Calculated properties

Compound	Space group	Case	Functional	Remark	Result	observed
trigonal SiGe4C	P3m1	-	r2SCAN	-	atomic volume 18.7 Å³/atom	-
trigonal Al2PAs	P3m1	under uniaxial strain of +3% in the [0001] direction	PBEsol on HSE06 bands+SOC	-	300 K electron mobility averaged over x, y and z 335.2 cm2/V·s; longitudinal electron mobility (parallel to stress, 300 K) 480.4 cm2/V·s; electron mobility μe at 300 K averaged over directions normal to the stress axis 262.6 cm2/V·s; direction-averaged hole drift mobility at 300 K 264.8 cm2/V·s; μp (∥ stress, 300 K) 79.20 cm2/V·s; μp (⊥ stress, avg., 300 K) 357.6 cm2/V·s	-
Sn5SSe4	I4/mmm	-	PBEsol	-	wavenumber of the lowest-lying optical phonon at the Brillouin zone centre (negative if imaginary) -40.90 cm-1	-
Sr4PBiO	I4mm	-	mBJ	doubtful	hole effective mass mh* harmonically averaged over directions 0.440 mₑ	-
cubic CrAg3Te4	P-43m	-	r2SCAN	-	theoretical electronic band gap 0.00 eV	-
trigonal BaSr2TiSn2O9	P3m1	-	MACE-MPA-0 (machine-learned potential)	-	wavenumber of the lowest-lying optical phonon at the Brillouin zone centre (negative if imaginary) -102.4 cm-1	-
orthorhombic Ti3GeO8	Pmmm	-	SevenNet-0 (machine-learned potential)	-	atomic volume 10.5 Å³/atom	-
Hg2ZnSSe2	Imm2	-	HSE06	-	theoretical electronic band gap 0.64 eV	-
NiCo2Al3	P4/mmm	-	PBEsol	-	atomic volume 11.4 Å³/atom	-
rhombohedral Mg4RhPd2Au	R-3m	uniaxial ε_[0001] = +2%, ε⊥ = 0	PBEsol	-	theoretical electronic band gap 0.00 eV	-
chalcopyrite copper indium sulfide	-	pressurized to 4.5 GPa	HSE06	-	theoretical electronic band gap 1.36 eV	CuInS2 (chalcopyrite, I-42d) at ambient pressure: band gap 1.54 eV (298 K)
Nb2V3Fe	R-3m	+3% biaxial strain in the (0001) plane	PBEsol	-	wavenumber of the lowest-lying optical phonon at the Brillouin zone centre (negative if imaginary) 120.8 cm-1	-